{"formula": "ScPdCu", "sg": "Cmcm", "case": "(100) surface, 4.2 Å film", "xc": "DFT-r2SCAN", "mean density of states in a window of roughly ±0.2 eV centred on EF [states/eV per atom]": 0.674}
{"formula": "Fe2Co2Ge", "case": "(0001)-oriented film, about 12 Å thick (on the ordered crystal's own axes), with Ru for the outermost Fe", "xc": "DFT-HSE06", "mean density of states in a window of roughly ±0.2 eV centred on EF [states/eV per atom]": 0.343, "spin polarisation in the vicinity of the Fermi level [%]": -20.69, "maximum spin magnetic moment on a single atom [Bohr magnetons]": 3.042}
{"formula": "GdOs2Si2", "sg": "I4/mmm", "case": "(100) surface, 8.3 Å film", "xc": "DFT-PBEsol", "mean density of states in a window of roughly ±0.2 eV centred on EF [states/eV per atom]": 0.789, "spin polarisation in the vicinity of the Fermi level [%]": -1.97, "maximum spin magnetic moment on a single atom [Bohr magnetons]": 6.996}
{"formula": "Y5PtAu4", "sg": "P4/mmm", "case": "(110) surface, 10.0 Å film", "xc": "DFT-r2SCAN", "mean density of states in a window of roughly ±0.2 eV centred on EF [states/eV per atom]": 0.750}
{"formula": "Rh4Ni", "sg": "I4/m", "case": "(110) surface, 12.5 Å film", "xc": "DFT-r2SCAN", "mean density of states in a window of roughly ±0.2 eV centred on EF [states/eV per atom]": 1.591}
{"formula": "ZrV3C4", "sg": "R-3m", "case": "(11-20) surface, 7.5 Å film", "xc": "DFT (LDA)", "mean density of states in a window of roughly ±0.2 eV centred on EF [states/eV per atom]": 0.492}
{"formula": "SrNiGe3", "sg": "I4mm", "case": "(100) surface, 8.7 Å film", "xc": "TM", "remark": "doubtful", "mean density of states in a window of roughly ±0.2 eV centred on EF [states/eV per atom]": 0.429}
{"formula": "Al3BN2P2", "sg": "P3m1", "xc": "SCAN+rVV10", "mean density of states in a window of roughly ±0.2 eV centred on EF [states/eV per atom]": 0.034}